{"compound": "B20 CoSi(001) / 4 atomic planes of hcp Ru(0001) / B20 CoSi(001) junction", "system": "lowest layer named first, shared in-plane supercell holding 5:15:5 surface cells, peak strain 1.7%, angle between close-packed rows across the lower interface 3°, across the upper 3°", "method": "PBEsol", "remark": "the same calculation in r2SCAN missed its lab check; an idealized interface", "work of adhesion (between the lower CoSi and the Ru) [J/m²]": 4.01}